r2SCAN+rVV10 predicts that interstitial carbon in paraguanajuatite (dibismuth triselenide) has a shortest C–Se bond length, q = +4 of 1.85 Å, a shortest C–Se bond length, q = +3 of 1.87 Å, a shortest C–Se bond length, q = +2 of 1.74 Å, a shortest C–Se bond length, q = +1 of 1.78 Å, a shortest C–Se bond length, q = 0 of 1.83 Å and a shortest C–Se bond length, q = -2 of 1.91 Å.